{"formula": "W/o-Hf0.5Zr0.5O2/W stack in short circuit ((001)-oriented Pca2_1 film, (110)-oriented metal)", "case": "8 cation planes thick, ordered alloy, bcc W strained to fit the film, abrupt single-domain model, polarization counted from cubic fluorite, with 1/2 O removed and 1/2 N added for each outermost cation at its top interface, at the bottom electrode", "xc": "RPBE on r²SCAN+rVV10 geometries", "remark": "the same calculation in r2SCAN+rVV10 missed its lab check; includes any change in the interface's bonding", "change in the interfacial barrier E_C − E_F on ferroelectric switching (P away from minus toward the electrode) [eV]": -0.36}
{"formula": "a shorted capacitor of polar (Pca21) Hf0.5Zr0.5O2 (001) between Ti-ended TiN(111) electrodes", "case": "8 cation planes thick, ordered alloy, rock-salt TiN strained to fit the film, abrupt single-domain model, polarization counted from cubic fluorite, with 1/6 O removed for each outermost cation at its top interface, at the top electrode", "xc": "spin-polarized r²SCAN+rVV10 on geometries relaxed without spin", "remark": "the same calculation in r2SCAN+rVV10 missed its lab check; a band edge is near the Fermi level in r2SCAN+rVV10, so carriers may spill into the film; includes any change in the interface's bonding", "change in the interfacial barrier E_C − E_F on ferroelectric switching (P away from minus toward the electrode) [eV]": 0.48}
{"formula": "Ru/o-Hf0.5Zr0.5O2/Ru stack in short circuit ((111)-oriented Pca2_1 film, (0001)-oriented metal)", "case": "6 cation planes thick, ordered alloy, hcp Ru strained to fit the film, abrupt single-domain model, polarization counted from cubic fluorite, with Nb in place of all the outermost cations and 1/2 O added for each outermost cation at its top interface, at the top electrode", "xc": "PBEsol with a finer k-mesh on r²SCAN+rVV10 geometries", "remark": "the same calculation in r2SCAN+rVV10 missed its lab check; includes any change in the interface's bonding", "change in the interfacial barrier E_C − E_F on ferroelectric switching (P away from minus toward the electrode) [eV]": -0.31}
{"formula": "tetragonal BaTiO3(001) film (space group P4mm) between two short-circuited SrO-terminated SrRuO3(001) electrodes", "case": "17 cation planes thick, ending in TiO2, cubic perovskite SrRuO3 strained to fit the film, abrupt single-domain model, with Zr in place of all the outermost cations at its top interface, at the bottom electrode", "xc": "RPBE on r²SCAN+rVV10 geometries", "remark": "the same calculation in r2SCAN+rVV10 missed its lab check; a band edge is near the Fermi level in r2SCAN+rVV10, so carriers may spill into the film; includes any change in the interface's bonding", "change in the interfacial barrier E_C − E_F on ferroelectric switching (P away from minus toward the electrode) [eV]": 0.86}
{"formula": "Mo/o-Hf0.5Zr0.5O2/Mo stack in short circuit ((001)-oriented Pca2_1 film, (110)-oriented metal)", "case": "single-domain ordered alloy film of 8 cation planes at a biaxial strain of +1%, atomically sharp contacts to bcc molybdenum strained to match it, polarization with respect to the cubic fluorite phase", "xc": "PBEsol with a finer k-mesh on r²SCAN+rVV10 geometries", "remark": "the same calculation in r2SCAN+rVV10 missed its lab check; includes any change in the interface's bonding", "change in the interfacial barrier E_C − E_F on ferroelectric switching (P away from minus toward the electrode) [eV]": 0.33}